DFT results

We ran GGA-PBE on a two-dimensional (2D) nanosheet of In4Ga2SeS5 and found that its mean distance to the closest neighbouring atom is 2.485 angstrom, its thickness between the outermost atoms is 5.170 angstrom, its lattice parameter a is 3.844 angstrom, its b-axis lattice constant is 20.00 angstrom, its average distance from Se to its 3 nearest neighbors is 2.513 angstrom and its average distance from S to its 3 nearest neighbors is 2.511 angstrom.
We ran GGA-PBE on a (11-20)-oriented MgFeB4 surface [P6/mmm, #191] (4.5 Å film) and found that its mean distance to the closest neighbouring atom is 1.909 angstrom, its separation of the film's two opposite outermost atomic planes is 3.140 angstrom and its shortest interatomic distance is 1.704 angstrom.
When a (0 1 0)-oriented ordered ZnS0.5Se0.5 surface [Pmc2_1, #26] (6.7 Å film) is calculated with GGA-PBEsol, the mean distance to the closest neighbouring atom is 2.329 angstrom, the separation of the film's two opposite outermost atomic planes is 4.899 angstrom and the shortest interatomic distance is 2.298 angstrom.
When the (11-20) surface of WAlN2 [P3m1] (4.5 Å film) is calculated with GGA-PBE, the mean distance to the closest neighbouring atom is 1.877 angstrom, the separation of the film's two opposite outermost atomic planes is 3.239 angstrom and the shortest interatomic distance is 1.833 angstrom.
When a (1 1 0)-oriented double perovskite cesium sodium indium chloride surface (11.1 Å film) is calculated with r²SCAN, the mean distance to the closest neighbouring atom is 2.752 angstrom, the separation of the film's two opposite outermost atomic planes is 10.89 angstrom and the shortest interatomic distance is 2.435 angstrom.
When a (0 1 0)-oriented CGeSi4 surface [Imm2, #44] (3.6 Å film) is calculated with GGA-PBEsol, the mean distance to the closest neighbouring atom is 2.066 angstrom, the separation of the film's two opposite outermost atomic planes is 5.519 angstrom and the shortest interatomic distance is 1.804 angstrom.
We ran GGA-PBEsol on a thin film exposing the (001) face of Mg2Ag (about 10 Å thick, with Cd for the outermost Mg) and found that its mean distance to the closest neighbouring atom is 2.831 angstrom, its thickness between the outermost atoms is 8.422 angstrom and its shortest interatomic distance between a substituted site and the remainder of the film is 2.831 angstrom.
We ran GGA-PBE on a (0 1 0)-oriented TiVO4 surface [Cmmm, #65] (9.9 Å film) and found that its mean distance to the closest neighbouring atom is 1.894 angstrom, its separation of the film's two opposite outermost atomic planes is 8.961 angstrom and its shortest interatomic distance is 1.798 angstrom.
When the (100) surface of MnP-type NiSi [Pnma] (7.7 Å film) is calculated with GGA-PBEsol, the mean distance to the closest neighbouring atom is 2.262 angstrom, the separation of the film's two opposite outermost atomic planes is 6.759 angstrom and the shortest interatomic distance is 2.227 angstrom.
We ran r²SCAN on a (0 1 0)-oriented orthorhombic silver indium sulfide surface (8.2 Å film) and found that its mean distance to the closest neighbouring atom is 2.445 angstrom, its separation of the film's two opposite outermost atomic planes is 7.099 angstrom and its shortest interatomic distance is 2.350 angstrom.
When a two-dimensional (2D) nanosheet of ordered Hf0.5Zr0.5S0.5Se1.5 [Pm, #6] (2 layers) is calculated with PBE+D3(BJ), the mean distance to the closest neighbouring atom is 2.605 angstrom, the thickness between the outermost atoms is 9.245 angstrom and the mean interlayer distance is 6.028 angstrom.
We ran GGA-PBEsol on a (1 1 0)-oriented NiCuAl2 surface [P4/mmm, #123] (10.2 Å film) and found that its mean distance to the closest neighbouring atom is 2.465 angstrom, its separation of the film's two opposite outermost atomic planes is 8.342 angstrom and its shortest interatomic distance is 2.383 angstrom.
When a two-dimensional (2D) nanosheet of SnCuO2 [P4mm, #99] (2 layers) is calculated with PBE+D3(BJ), the mean distance to the closest neighbouring atom is 2.025 angstrom, the thickness between the outermost atoms is 5.917 angstrom and the mean interlayer distance is 4.355 angstrom.
When the (0 0 1) surface plane of Ta2O5 (tantalum pentoxide) [C2/m, #12] (6.9 Å film) is calculated with LDA, the mean distance to the closest neighbouring atom is 1.902 angstrom, the separation of the film's two opposite outermost atomic planes is 5.112 angstrom and the shortest interatomic distance is 1.884 angstrom.
When a (11-20)-oriented hcp rhenium surface (12.4 Å film) is calculated with GGA-PBEsol, the mean distance to the closest neighbouring atom is 2.609 angstrom, the separation of the film's two opposite outermost atomic planes is 10.70 angstrom and the shortest interatomic distance is 2.529 angstrom.
When the (001) surface of GeO2 [C2/m] (19.2 Å film) is calculated with GGA-PBE, the mean distance to the closest neighbouring atom is 1.819 angstrom, the separation of the film's two opposite outermost atomic planes is 17.79 angstrom and the shortest interatomic distance is 1.724 angstrom.
We ran r²SCAN+D3(BJ) on a two-dimensional (2D) nanosheet of CdSnS2 [R3m, #160] (3 layers) and found that its mean distance to the closest neighbouring atom is 2.541 angstrom, its thickness between the outermost atoms is 20.23 angstrom and its mean interlayer distance is 7.713 angstrom.
We ran GGA-PBEsol on the (11-20) surface of InAlPAs [R3m] (12.2 Å film) and found that its mean distance to the closest neighbouring atom is 2.437 angstrom, its separation of the film's two opposite outermost atomic planes is 11.21 angstrom and its shortest interatomic distance is 2.348 angstrom.
We ran GGA-PBE on a (11-20)-oriented ordered Mg0.5Zn0.5Se surface [P3m1, #156] (8.3 Å film) and found that its mean distance to the closest neighbouring atom is 2.463 angstrom, its separation of the film's two opposite outermost atomic planes is 6.724 angstrom and its shortest interatomic distance is 2.394 angstrom.
When the (100) surface of Be2Cd3S4Te [I-4m2] (7.7 Å film) is calculated with GGA-PBEsol, the mean distance to the closest neighbouring atom is 2.274 angstrom, the separation of the film's two opposite outermost atomic planes is 6.711 angstrom and the shortest interatomic distance is 2.038 angstrom.
We ran GGA-PBEsol on the (010) surface of Pt3TeSSe4 [Cm] (5.7 Å film) and found that its mean distance to the closest neighbouring atom is 2.417 angstrom, its separation of the film's two opposite outermost atomic planes is 3.692 angstrom and its shortest interatomic distance is 2.273 angstrom.
When the (110) surface of LaSO [Cmce] (8.0 Å film) is calculated with GGA-PBEsol, the mean distance to the closest neighbouring atom is 2.191 angstrom, the separation of the film's two opposite outermost atomic planes is 6.878 angstrom and the shortest interatomic distance is 2.102 angstrom.
When the (010) surface of CdZn2Se3 [Imm2] (18.7 Å film) is calculated with GGA-PBE, the mean distance to the closest neighbouring atom is 2.495 angstrom, the separation of the film's two opposite outermost atomic planes is 17.22 angstrom and the shortest interatomic distance is 2.427 angstrom.
We ran r²SCAN on a (1 1 0)-oriented Heusler LiIrGa2 surface (4.3 Å film) and found that its mean distance to the closest neighbouring atom is 2.534 angstrom, its separation of the film's two opposite outermost atomic planes is 2.820 angstrom and its shortest interatomic distance is 2.453 angstrom.